Simulation summary

crystal; system; functional; remark; electrons lost by In at its resting site (Bader analysis) [e]; volume enclosed by the zero-flux surfaces around In at its equilibrium site [Å^3]; magnetic moment of In at its equilibrium site [μB]; equilibrium distance between In and the closest atom [Å]
interstitial In in amorphous Ti35Al15N50; relaxed from the largest voids, mean over sites; r2SCAN meta-GGA; a learned potential made the glass; 0.42; 19.3; 0; 2.30